{"formula": "orthorhombic AlAsCdO", "sg": "Pca21, #29", "xc": "LDA", "mean electron effective mass [m_e]": 0.10}